When Hf$_3$Se$_2$ in I4/mmm, no. 139 is calculated with vdW-DF-cx, the net magnetization is 0.00 μB per atom.

We ran r2SCAN on the (112) surface of Zr2Ga in I4/mcm and found that its vacuum work function is 3.53 eV.

When Y4NiMn3O12 in P-1 is calculated with r²SCAN+U, the percentage of the positive CTE contribution offset by negative-Grüneisen modes at 300 K (r2SCAN+U) is 0.00 % and the fully quasiharmonic direction-averaged coefficient of linear thermal expansion at 300 K (r²SCAN+U) is 8.2 ppm/°C.

When wurtzite GaP is calculated with Boltzmann equation in r²SCAN, the ratio of coherence conductivity κ$_c$ to total lattice thermal conductivity κ$_L$ at 300 K (BTE with the r2SCAN functional) is 0.04 %, the κ$_L$,max/κ$_L$,min at 300 K (r2SCAN, BTE) is 1.07, the lattice thermal conductivity along the least conductive direction at 300 K (BTE, r2SCAN) is 103.86 W/(m K), the average relative linewidth ⟨Γ/ω⟩ at 300 K from the r2SCAN phonon Boltzmann equation is 0.58 % and the average κ$_L$ (r2SCAN, 300 K) is 108.7 W/(m K). Experiment gives GaP (F-43m) a thermal conductivity of 0.77 W/(cm K) (300 K, n-type).

We ran r²SCANh on Ba$_2$BiLuO$_6$ in R$\bar{3}$, no. 148 and found that its calculated minimum vertical gap between the valence and conduction bands is 3.50 eV, its mass density is 8.15 g/cm^3 and its decomposition energy (negative if stable) is -101 meV atom⁻¹.

When Ni$_4$Y$_3$Zn$_2$ in Amm2, no. 38 is calculated with r²SCAN+rVV10, the shear modulus G is 33 GPa and the modulus of elasticity is 90 GPa.

When In$_6$Se$_7$ in P2$_1$/m, no. 11 is calculated with r²SCAN+rVV10, for the best-conducting or the mean polarisation, the ħω at interband Im ε = 1 (best-conducting or mean polarization) is 0.57 eV.

When GaO$_3$Sb in P2$_1$/c, no. 14 is calculated with HSE06, the calculated minimum vertical gap between the valence and conduction bands is 3.24 eV, the calculated SOC-corrected band gap is 3.20 eV, the mass density is 5.96 g/cm^3 and the decomposition energy (negative if stable) is 55 meV atom⁻¹.